Relaxed structures from a DFT study of the reaction SiH2CH3* → SiH2* + CH3* (decomposition of an adsorbed fragment; the group's CH3 moves to a surface Si atom that is two bonds from its site, and its Si atom bonds to a surface Si atom that is bonded to its site) at two neighbouring rebonded atoms at a step's foot (Si-SiH2CH3 and Si-H) on otherwise clean Si(001)-2×1 with rebonded SB steps

They can include metastable forms and reference structures, such as a clean host or a free molecule. Learned potentials proposed many of the starting structures, and made any amorphous part.

A slab (CH70Si205), relaxed in r2SCAN+rVV10 with the first 128 atoms held:
276
Lattice="15.3748 0 0 0 30.7495 0 0 0 25" pbc="T T F"
H 1.922 0.789 6
H 5.766 0.789 6
H 9.609 0.789 6
H 13.453 0.789 6
H 1.922 3.055 6
H 5.766 3.055 6
H 9.609 3.055 6
H 13.453 3.055 6
H 1.922 4.633 6
H 5.766 4.633 6
H 9.609 4.633 6
H 13.453 4.633 6
H 1.922 6.899 6
H 5.766 6.899 6
H 9.609 6.899 6
H 13.453 6.899 6
H 1.922 8.476 6
H 5.766 8.476 6
H 9.609 8.476 6
H 13.453 8.476 6
H 1.922 10.742 6
H 5.766 10.742 6
H 9.609 10.742 6
H 13.453 10.742 6
H 1.922 12.32 6
H 5.766 12.32 6
H 9.609 12.32 6
H 13.453 12.32 6
H 1.922 14.586 6
H 5.766 14.586 6
H 9.609 14.586 6
H 13.453 14.586 6
H 1.922 16.164 6
H 5.766 16.164 6
H 9.609 16.164 6
H 13.453 16.164 6
H 1.922 18.43 6
H 5.766 18.43 6
H 9.609 18.43 6
H 13.453 18.43 6
H 1.922 20.007 6
H 5.766 20.007 6
H 9.609 20.007 6
H 13.453 20.007 6
H 1.922 22.273 6
H 5.766 22.273 6
H 9.609 22.273 6
H 13.453 22.273 6
H 1.922 23.851 6
H 5.766 23.851 6
H 9.609 23.851 6
H 13.453 23.851 6
H 1.922 26.117 6
H 5.766 26.117 6
H 9.609 26.117 6
H 13.453 26.117 6
H 1.922 27.695 6
H 5.766 27.695 6
H 9.609 27.695 6
H 13.453 27.695 6
H 1.922 29.961 6
H 5.766 29.961 6
H 9.609 29.961 6
H 13.453 29.961 6
Si 1.922 1.922 6.968
Si 5.766 1.922 6.968
Si 9.609 1.922 6.968
Si 13.453 1.922 6.968
Si 1.922 5.766 6.968
Si 5.766 5.766 6.968
Si 9.609 5.766 6.968
Si 13.453 5.766 6.968
Si 1.922 9.609 6.968
Si 5.766 9.609 6.968
Si 9.609 9.609 6.968
Si 13.453 9.609 6.968
Si 1.922 13.453 6.968
Si 5.766 13.453 6.968
Si 9.609 13.453 6.968
Si 13.453 13.453 6.968
Si 1.922 17.297 6.968
Si 5.766 17.297 6.968
Si 9.609 17.297 6.968
Si 13.453 17.297 6.968
Si 1.922 21.14 6.968
Si 5.766 21.14 6.968
Si 9.609 21.14 6.968
Si 13.453 21.14 6.968
Si 1.922 24.984 6.968
Si 5.766 24.984 6.968
Si 9.609 24.984 6.968
Si 13.453 24.984 6.968
Si 1.922 28.828 6.968
Si 5.766 28.828 6.968
Si 9.609 28.828 6.968
Si 13.453 28.828 6.968
Si 0 1.922 8.327
Si 3.844 1.922 8.327
Si 7.687 1.922 8.327
Si 11.531 1.922 8.327
Si 0 5.766 8.327
Si 3.844 5.766 8.327
Si 7.687 5.766 8.327
Si 11.531 5.766 8.327
Si 0 9.609 8.327
Si 3.844 9.609 8.327
Si 7.687 9.609 8.327
Si 11.531 9.609 8.327
Si 0 13.453 8.327
Si 3.844 13.453 8.327
Si 7.687 13.453 8.327
Si 11.531 13.453 8.327
Si 0 17.297 8.327
Si 3.844 17.297 8.327
Si 7.687 17.297 8.327
Si 11.531 17.297 8.327
Si 0 21.14 8.327
Si 3.844 21.14 8.327
Si 7.687 21.14 8.327
Si 11.531 21.14 8.327
Si 0 24.984 8.327
Si 3.844 24.984 8.327
Si 7.687 24.984 8.327
Si 11.531 24.984 8.327
Si 0 28.828 8.327
Si 3.844 28.828 8.327
Si 7.687 28.828 8.327
Si 11.531 28.828 8.327
Si 3.844 3.834 9.616
Si 11.532 3.834 9.616
Si 0 3.854 9.615
Si 7.689 3.854 9.616
Si 3.839 11.529 9.624
Si 7.685 11.525 9.614
Si 11.564 11.523 9.604
Si 15.354 11.515 9.621
Si 3.829 26.908 9.617
Si 7.638 26.922 9.618
Si 11.517 26.907 9.619
Si 15.326 26.923 9.619
Si 3.869 15.377 9.67
Si 7.669 15.377 9.671
Si 11.553 15.372 9.677
Si 15.356 15.372 9.679
Si 3.878 19.216 9.714
Si 7.654 19.218 9.717
Si 11.557 19.219 9.71
Si 15.345 19.22 9.714
Si 3.88 23.063 9.671
Si 7.683 23.06 9.676
Si 11.57 23.064 9.669
Si 15.369 23.061 9.674
Si 3.838 7.706 9.797
Si 7.688 7.709 9.779
Si 11.53 7.705 9.799
Si 15.371 7.711 9.785
Si 0.003 30.737 9.792
Si 3.846 30.724 9.783
Si 7.69 30.737 9.792
Si 11.533 30.724 9.783
Si 1.922 3.844 10.938
Si 5.767 3.844 10.939
Si 9.61 3.841 10.94
Si 13.453 3.845 10.94
Si 1.907 11.495 10.918
Si 9.634 11.459 10.859
Si 5.76 11.578 10.94
Si 1.888 26.945 10.887
Si 9.573 26.941 10.887
Si 13.454 11.546 10.954
Si 9.606 15.348 10.97
Si 1.931 15.355 10.967
Si 1.926 19.218 11.011
Si 9.609 19.214 11.013
Si 1.94 23.079 10.964
Si 9.635 23.077 10.965
Si 5.726 26.867 10.969
Si 13.414 26.867 10.972
Si 5.769 15.423 11.075
Si 13.454 15.386 11.088
Si 5.784 23.025 11.079
Si 13.473 23.03 11.079
Si 1.914 7.736 11.236
Si 5.771 7.742 11.223
Si 9.595 7.729 11.232
Si 13.457 7.761 11.234
Si 5.763 19.212 11.195
Si 13.447 19.224 11.179
Si 1.932 30.702 11.228
Si 5.763 30.686 11.225
Si 9.618 30.701 11.226
Si 13.45 30.688 11.226
Si 1.909 13.397 12.23
Si 9.617 13.355 12.172
Si 1.917 25.049 12.203
Si 9.602 25.045 12.206
Si 5.787 13.457 12.335
Si 1.937 17.266 12.313
Si 9.601 17.261 12.323
Si 1.941 21.169 12.314
Si 9.627 21.165 12.313
Si 13.463 13.416 12.362
Si 5.792 24.984 12.354
Si 13.482 24.986 12.362
Si 2.029 2.01 12.456
Si 5.664 2.002 12.453
Si 9.719 2.007 12.458
Si 13.35 2.002 12.455
Si 1.81 5.676 12.459
Si 5.873 5.682 12.459
Si 9.499 5.673 12.46
Si 13.557 5.689 12.452
Si 5.799 9.826 12.515
Si 9.583 9.806 12.502
Si 13.516 9.833 12.533
Si 13.454 17.254 12.538
Si 1.844 28.645 12.538
Si 9.524 28.643 12.536
Si 1.809 9.782 12.58
Si 5.766 17.251 12.582
Si 5.753 21.181 12.559
Si 13.442 21.187 12.561
Si 5.87 28.624 12.552
Si 13.558 28.629 12.553
Si -0.001 2.902 13.192
Si 7.689 2.898 13.192
Si 3.842 4.788 13.188
Si 11.533 4.785 13.188
Si 3.849 27.732 13.347
Si 11.534 27.738 13.337
Si 3.802 10.716 13.389
Si 0.024 12.912 13.628
Si 11.495 12.966 13.583
Si 7.755 13.098 13.571
Si 3.813 13.161 13.577
Si 3.806 25.277 13.572
Si 11.49 25.29 13.573
Si 0.042 25.506 13.615
Si 7.723 25.492 13.614
Si 11.525 10.485 13.69
Si 7.7 10.609 13.748
Si 0.096 17.123 13.798
Si 3.735 17.101 13.835
Si 7.796 17.091 13.847
Si 11.438 17.156 13.805
Si 0.1 21.315 13.799
Si 3.737 21.339 13.837
Si 7.789 21.27 13.788
Si 11.427 21.402 13.84
Si 3.848 2.56 13.899
Si 11.536 2.557 13.904
Si 7.686 5.125 13.911
Si 15.368 5.13 13.906
Si 15.353 10.423 13.981
Si 0.03 27.996 13.985
Si 7.715 27.99 13.99
Si 0.945 14.93 14.402
Si 10.567 14.979 14.441
Si 0.977 23.496 14.407
Si 8.628 23.471 14.414
Si 0.921 19.219 14.551
Si 10.689 19.269 14.595
Si 8.462 19.2 14.75
Si 3.143 19.219 14.792
Si 3.177 15.022 15.01
Si 8.345 15.002 14.968
Si 3.199 23.417 15.031
Si 10.857 23.449 15.041
H 11.509 10.017 15.108
H 8.048 8.444 16.025
Si 7.652 9.879 15.975
H 6.239 9.981 16.438
H 9.8 10.893 16.698
C 8.766 10.938 17.043
H 8.445 11.981 17.013
H 8.738 10.6 18.08

A slab (CH70Si205), relaxed in r2SCAN+rVV10 with the first 128 atoms held:
276
Lattice="15.3748 0 0 0 30.7495 0 0 0 25" pbc="T T F"
H 1.922 0.789 6
H 5.766 0.789 6
H 9.609 0.789 6
H 13.453 0.789 6
H 1.922 3.055 6
H 5.766 3.055 6
H 9.609 3.055 6
H 13.453 3.055 6
H 1.922 4.633 6
H 5.766 4.633 6
H 9.609 4.633 6
H 13.453 4.633 6
H 1.922 6.899 6
H 5.766 6.899 6
H 9.609 6.899 6
H 13.453 6.899 6
H 1.922 8.476 6
H 5.766 8.476 6
H 9.609 8.476 6
H 13.453 8.476 6
H 1.922 10.742 6
H 5.766 10.742 6
H 9.609 10.742 6
H 13.453 10.742 6
H 1.922 12.32 6
H 5.766 12.32 6
H 9.609 12.32 6
H 13.453 12.32 6
H 1.922 14.586 6
H 5.766 14.586 6
H 9.609 14.586 6
H 13.453 14.586 6
H 1.922 16.164 6
H 5.766 16.164 6
H 9.609 16.164 6
H 13.453 16.164 6
H 1.922 18.43 6
H 5.766 18.43 6
H 9.609 18.43 6
H 13.453 18.43 6
H 1.922 20.007 6
H 5.766 20.007 6
H 9.609 20.007 6
H 13.453 20.007 6
H 1.922 22.273 6
H 5.766 22.273 6
H 9.609 22.273 6
H 13.453 22.273 6
H 1.922 23.851 6
H 5.766 23.851 6
H 9.609 23.851 6
H 13.453 23.851 6
H 1.922 26.117 6
H 5.766 26.117 6
H 9.609 26.117 6
H 13.453 26.117 6
H 1.922 27.695 6
H 5.766 27.695 6
H 9.609 27.695 6
H 13.453 27.695 6
H 1.922 29.961 6
H 5.766 29.961 6
H 9.609 29.961 6
H 13.453 29.961 6
Si 1.922 1.922 6.968
Si 5.766 1.922 6.968
Si 9.609 1.922 6.968
Si 13.453 1.922 6.968
Si 1.922 5.766 6.968
Si 5.766 5.766 6.968
Si 9.609 5.766 6.968
Si 13.453 5.766 6.968
Si 1.922 9.609 6.968
Si 5.766 9.609 6.968
Si 9.609 9.609 6.968
Si 13.453 9.609 6.968
Si 1.922 13.453 6.968
Si 5.766 13.453 6.968
Si 9.609 13.453 6.968
Si 13.453 13.453 6.968
Si 1.922 17.297 6.968
Si 5.766 17.297 6.968
Si 9.609 17.297 6.968
Si 13.453 17.297 6.968
Si 1.922 21.14 6.968
Si 5.766 21.14 6.968
Si 9.609 21.14 6.968
Si 13.453 21.14 6.968
Si 1.922 24.984 6.968
Si 5.766 24.984 6.968
Si 9.609 24.984 6.968
Si 13.453 24.984 6.968
Si 1.922 28.828 6.968
Si 5.766 28.828 6.968
Si 9.609 28.828 6.968
Si 13.453 28.828 6.968
Si 0 1.922 8.327
Si 3.844 1.922 8.327
Si 7.687 1.922 8.327
Si 11.531 1.922 8.327
Si 0 5.766 8.327
Si 3.844 5.766 8.327
Si 7.687 5.766 8.327
Si 11.531 5.766 8.327
Si 0 9.609 8.327
Si 3.844 9.609 8.327
Si 7.687 9.609 8.327
Si 11.531 9.609 8.327
Si 0 13.453 8.327
Si 3.844 13.453 8.327
Si 7.687 13.453 8.327
Si 11.531 13.453 8.327
Si 0 17.297 8.327
Si 3.844 17.297 8.327
Si 7.687 17.297 8.327
Si 11.531 17.297 8.327
Si 0 21.14 8.327
Si 3.844 21.14 8.327
Si 7.687 21.14 8.327
Si 11.531 21.14 8.327
Si 0 24.984 8.327
Si 3.844 24.984 8.327
Si 7.687 24.984 8.327
Si 11.531 24.984 8.327
Si 0 28.828 8.327
Si 3.844 28.828 8.327
Si 7.687 28.828 8.327
Si 11.531 28.828 8.327
Si 0 3.834 9.616
Si 7.686 3.833 9.616
Si 3.845 3.854 9.615
Si 11.529 3.853 9.616
Si 0.003 11.529 9.624
Si 3.864 11.515 9.62
Si 7.657 11.523 9.605
Si 11.533 11.525 9.612
Si 0.015 26.907 9.617
Si 3.892 26.923 9.619
Si 7.703 26.906 9.618
Si 11.58 26.922 9.618
Si 3.863 15.372 9.679
Si 7.666 15.372 9.678
Si 11.55 15.377 9.671
Si 15.349 15.376 9.672
Si 3.873 19.22 9.715
Si 7.662 19.218 9.71
Si 11.565 19.218 9.717
Si 15.341 19.216 9.714
Si 3.85 23.061 9.673
Si 7.646 23.064 9.668
Si 11.535 23.06 9.676
Si 15.338 23.062 9.671
Si 0.005 7.705 9.795
Si 3.849 7.711 9.785
Si 7.688 7.704 9.797
Si 11.529 7.71 9.779
Si -0.002 30.724 9.784
Si 3.841 30.737 9.793
Si 7.686 30.724 9.784
Si 11.529 30.737 9.793
Si 1.923 3.844 10.938
Si 5.764 3.847 10.942
Si 9.608 3.84 10.94
Si 13.452 3.843 10.939
Si 1.936 11.494 10.918
Si 9.587 11.458 10.862
Si 13.455 11.579 10.939
Si 1.956 26.945 10.887
Si 9.646 26.936 10.887
Si 5.764 11.546 10.952
Si 9.613 15.346 10.97
Si 1.914 15.354 10.968
Si 1.917 19.218 11.012
Si 9.611 19.213 11.013
Si 1.904 23.079 10.964
Si 9.582 23.074 10.961
Si 5.805 26.867 10.971
Si 13.492 26.865 10.969
Si 5.764 15.386 11.088
Si 13.447 15.423 11.079
Si 5.745 23.031 11.078
Si 13.434 23.023 11.08
Si 1.93 7.734 11.232
Si 9.621 7.729 11.231
Si 13.447 7.742 11.22
Si 5.763 7.763 11.234
Si 5.771 19.225 11.178
Si 13.456 19.213 11.195
Si 1.912 30.703 11.229
Si 5.768 30.69 11.228
Si 9.6 30.7 11.228
Si 13.456 30.687 11.227
Si 1.938 13.396 12.231
Si 9.61 13.354 12.174
Si 1.928 25.049 12.203
Si 9.613 25.041 12.207
Si 13.428 13.456 12.337
Si 1.907 17.265 12.314
Si 9.618 17.258 12.322
Si 1.903 21.17 12.313
Si 9.59 21.165 12.311
Si 5.755 13.415 12.36
Si 5.738 24.987 12.362
Si 13.426 24.982 12.356
Si 1.817 2.013 12.458
Si 5.868 2.005 12.457
Si 9.5 2.007 12.461
Si 13.555 2.003 12.455
Si 2.036 5.677 12.458
Si 5.661 5.693 12.453
Si 9.718 5.674 12.458
Si 13.346 5.683 12.457
Si 5.714 9.838 12.532
Si 9.623 9.802 12.505
Si 13.425 9.826 12.512
Si 5.765 17.255 12.537
Si 2 28.645 12.539
Si 9.692 28.639 12.535
Si 2.033 9.777 12.575
Si 13.451 17.253 12.585
Si 5.778 21.188 12.559
Si 13.463 21.18 12.563
Si 5.662 28.628 12.552
Si 13.349 28.623 12.551
Si 3.845 2.908 13.194
Si 11.529 2.9 13.193
Si 0.002 4.792 13.187
Si 7.685 4.79 13.19
Si 7.684 27.732 13.338
Si 15.37 27.732 13.348
Si 0.045 10.715 13.389
Si 3.823 12.907 13.629
Si 7.726 12.963 13.575
Si 11.465 13.096 13.584
Si 0.031 13.16 13.574
Si 0.039 25.277 13.572
Si 7.728 25.288 13.576
Si 3.803 25.506 13.614
Si 11.493 25.484 13.615
Si 7.696 10.479 13.727
Si 11.517 10.61 13.727
Si 0.11 17.106 13.836
Si 3.749 17.12 13.8
Si 11.42 17.106 13.848
Si 7.78 17.158 13.805
Si 0.108 21.334 13.838
Si 3.745 21.315 13.798
Si 11.424 21.263 13.79
Si 7.791 21.415 13.839
Si 7.682 2.562 13.905
Si 15.372 2.565 13.9
Si 3.851 5.138 13.911
Si 11.532 5.128 13.909
Si 3.866 10.416 13.966
Si 3.815 27.996 13.985
Si 11.502 27.982 13.983
Si 2.901 14.927 14.403
Si 8.646 14.979 14.435
Si 2.874 23.495 14.408
Si 10.581 23.466 14.416
Si 2.917 19.217 14.542
Si 8.548 19.28 14.561
Si 0.696 19.219 14.812
Si 10.772 19.206 14.802
Si 0.669 15.023 15.001
Si 10.866 15.012 14.959
Si 0.651 23.415 15.024
H 11.54 10.086 15.123
Si 8.352 23.453 15.064
H 7.367 8.327 15.982
Si 7.714 9.776 15.965
H 9.104 9.914 16.481
H 5.503 10.659 16.653
C 6.527 10.77 17.014
H 6.786 11.831 16.985
H 6.565 10.439 18.053

A slab (CH70Si205), relaxed in r2SCAN+rVV10 with the first 128 atoms held:
276
Lattice="15.3748 0 0 0 30.7495 0 0 0 25" pbc="T T F"
H 1.922 0.789 6
H 5.766 0.789 6
H 9.609 0.789 6
H 13.453 0.789 6
H 1.922 3.055 6
H 5.766 3.055 6
H 9.609 3.055 6
H 13.453 3.055 6
H 1.922 4.633 6
H 5.766 4.633 6
H 9.609 4.633 6
H 13.453 4.633 6
H 1.922 6.899 6
H 5.766 6.899 6
H 9.609 6.899 6
H 13.453 6.899 6
H 1.922 8.476 6
H 5.766 8.476 6
H 9.609 8.476 6
H 13.453 8.476 6
H 1.922 10.742 6
H 5.766 10.742 6
H 9.609 10.742 6
H 13.453 10.742 6
H 1.922 12.32 6
H 5.766 12.32 6
H 9.609 12.32 6
H 13.453 12.32 6
H 1.922 14.586 6
H 5.766 14.586 6
H 9.609 14.586 6
H 13.453 14.586 6
H 1.922 16.164 6
H 5.766 16.164 6
H 9.609 16.164 6
H 13.453 16.164 6
H 1.922 18.43 6
H 5.766 18.43 6
H 9.609 18.43 6
H 13.453 18.43 6
H 1.922 20.007 6
H 5.766 20.007 6
H 9.609 20.007 6
H 13.453 20.007 6
H 1.922 22.273 6
H 5.766 22.273 6
H 9.609 22.273 6
H 13.453 22.273 6
H 1.922 23.851 6
H 5.766 23.851 6
H 9.609 23.851 6
H 13.453 23.851 6
H 1.922 26.117 6
H 5.766 26.117 6
H 9.609 26.117 6
H 13.453 26.117 6
H 1.922 27.695 6
H 5.766 27.695 6
H 9.609 27.695 6
H 13.453 27.695 6
H 1.922 29.961 6
H 5.766 29.961 6
H 9.609 29.961 6
H 13.453 29.961 6
Si 1.922 1.922 6.968
Si 5.766 1.922 6.968
Si 9.609 1.922 6.968
Si 13.453 1.922 6.968
Si 1.922 5.766 6.968
Si 5.766 5.766 6.968
Si 9.609 5.766 6.968
Si 13.453 5.766 6.968
Si 1.922 9.609 6.968
Si 5.766 9.609 6.968
Si 9.609 9.609 6.968
Si 13.453 9.609 6.968
Si 1.922 13.453 6.968
Si 5.766 13.453 6.968
Si 9.609 13.453 6.968
Si 13.453 13.453 6.968
Si 1.922 17.297 6.968
Si 5.766 17.297 6.968
Si 9.609 17.297 6.968
Si 13.453 17.297 6.968
Si 1.922 21.14 6.968
Si 5.766 21.14 6.968
Si 9.609 21.14 6.968
Si 13.453 21.14 6.968
Si 1.922 24.984 6.968
Si 5.766 24.984 6.968
Si 9.609 24.984 6.968
Si 13.453 24.984 6.968
Si 1.922 28.828 6.968
Si 5.766 28.828 6.968
Si 9.609 28.828 6.968
Si 13.453 28.828 6.968
Si 0 1.922 8.327
Si 3.844 1.922 8.327
Si 7.687 1.922 8.327
Si 11.531 1.922 8.327
Si 0 5.766 8.327
Si 3.844 5.766 8.327
Si 7.687 5.766 8.327
Si 11.531 5.766 8.327
Si 0 9.609 8.327
Si 3.844 9.609 8.327
Si 7.687 9.609 8.327
Si 11.531 9.609 8.327
Si 0 13.453 8.327
Si 3.844 13.453 8.327
Si 7.687 13.453 8.327
Si 11.531 13.453 8.327
Si 0 17.297 8.327
Si 3.844 17.297 8.327
Si 7.687 17.297 8.327
Si 11.531 17.297 8.327
Si 0 21.14 8.327
Si 3.844 21.14 8.327
Si 7.687 21.14 8.327
Si 11.531 21.14 8.327
Si 0 24.984 8.327
Si 3.844 24.984 8.327
Si 7.687 24.984 8.327
Si 11.531 24.984 8.327
Si 0 28.828 8.327
Si 3.844 28.828 8.327
Si 7.687 28.828 8.327
Si 11.531 28.828 8.327
Si -0.001 3.833 9.616
Si 7.687 3.833 9.616
Si 3.843 3.853 9.615
Si 11.53 3.854 9.616
Si 3.849 11.522 9.617
Si 7.659 11.522 9.607
Si 11.538 11.526 9.613
Si 15.351 11.522 9.618
Si 0.015 26.907 9.618
Si 3.894 26.922 9.618
Si 7.703 26.907 9.618
Si 11.581 26.922 9.618
Si 3.866 15.374 9.675
Si 7.673 15.375 9.677
Si 11.557 15.376 9.673
Si 15.358 15.376 9.677
Si 3.873 19.22 9.716
Si 7.66 19.218 9.712
Si 11.562 19.219 9.716
Si 15.344 19.217 9.714
Si 3.849 23.061 9.674
Si 7.647 23.064 9.668
Si 11.536 23.06 9.675
Si 15.336 23.063 9.669
Si 3.843 7.712 9.785
Si 7.691 7.704 9.797
Si 11.532 7.711 9.784
Si 15.373 7.704 9.798
Si 3.841 30.736 9.792
Si 7.686 30.723 9.783
Si 11.529 30.736 9.792
Si 15.373 30.723 9.783
Si 1.921 3.839 10.939
Si 5.765 3.842 10.94
Si 9.608 3.839 10.94
Si 13.452 3.842 10.94
Si 1.913 11.473 10.886
Si 9.592 11.46 10.859
Si 5.756 11.558 10.949
Si 1.958 26.941 10.886
Si 9.646 26.937 10.886
Si 13.445 11.56 10.953
Si 1.926 15.346 10.972
Si 9.619 15.348 10.971
Si 1.92 19.216 11.018
Si 9.609 19.214 11.016
Si 1.9 23.076 10.961
Si 9.584 23.074 10.961
Si 5.806 26.867 10.971
Si 13.493 26.866 10.97
Si 5.77 15.406 11.082
Si 13.456 15.412 11.085
Si 5.746 23.03 11.078
Si 13.434 23.025 11.08
Si 1.927 7.724 11.234
Si 5.761 7.744 11.23
Si 9.62 7.728 11.233
Si 13.445 7.751 11.236
Si 5.769 19.227 11.182
Si 13.454 19.221 11.189
Si 1.912 30.699 11.227
Si 5.768 30.686 11.226
Si 9.601 30.698 11.227
Si 13.455 30.685 11.226
Si 1.917 13.368 12.197
Si 9.615 13.354 12.173
Si 1.928 25.045 12.204
Si 9.615 25.042 12.206
Si 5.774 13.435 12.349
Si 13.435 13.442 12.347
Si 1.921 17.255 12.318
Si 9.617 17.257 12.323
Si 1.904 21.172 12.312
Si 9.591 21.168 12.31
Si 5.741 24.986 12.36
Si 13.428 24.983 12.356
Si 1.813 2.005 12.458
Si 5.868 2 12.454
Si 9.501 2.004 12.458
Si 13.554 1.999 12.454
Si 2.03 5.668 12.46
Si 5.661 5.681 12.459
Si 9.718 5.671 12.461
Si 13.346 5.682 12.458
Si 1.918 9.787 12.529
Si 5.772 9.826 12.522
Si 9.624 9.804 12.502
Si 13.44 9.834 12.535
Si 2.003 28.641 12.537
Si 9.692 28.639 12.537
Si 5.764 17.263 12.553
Si 13.441 17.261 12.572
Si 5.778 21.189 12.562
Si 13.465 21.184 12.564
Si 5.662 28.626 12.553
Si 13.349 28.624 12.553
Si 3.842 2.897 13.193
Si 11.529 2.896 13.193
Si 7.687 4.781 13.192
Si 15.372 4.78 13.19
Si 7.684 27.734 13.342
Si 15.37 27.732 13.343
Si 0.034 13.05 13.57
Si 3.799 13.047 13.57
Si 7.737 12.988 13.574
Si 11.466 13.077 13.585
Si 0.041 25.281 13.573
Si 7.73 25.287 13.575
Si 3.806 25.502 13.613
Si 11.493 25.482 13.614
Si 7.716 10.506 13.735
Si 0.004 10.575 13.691
Si 3.835 10.579 13.673
Si 11.515 10.587 13.731
Si 3.744 17.139 13.819
Si 11.419 17.119 13.846
Si 0.099 17.183 13.816
Si 7.783 17.177 13.814
Si 3.742 21.314 13.793
Si 11.426 21.269 13.792
Si 0.111 21.368 13.837
Si 7.795 21.405 13.836
Si 7.682 2.552 13.904
Si 15.369 2.552 13.903
Si 3.847 5.125 13.909
Si 11.534 5.124 13.909
Si 3.815 27.994 13.988
Si 11.503 27.982 13.986
Si 2.877 23.494 14.415
Si 10.581 23.464 14.419
Si 8.63 15.007 14.468
Si 8.527 19.283 14.633
Si 0.785 15.032 14.671
Si 3.07 15.013 14.722
Si 2.982 19.234 14.657
Si 10.772 19.214 14.815
Si 0.737 19.266 14.794
Si 10.857 15.015 14.921
Si 0.652 23.433 15.046
H 11.503 10.077 15.133
Si 8.353 23.448 15.057
H 7.421 8.304 15.944
Si 7.668 9.773 15.958
H 5.355 10.499 16.494
H 9.007 10.007 16.564
C 6.342 10.668 16.929
H 6.531 11.743 16.934
H 6.322 10.321 17.964
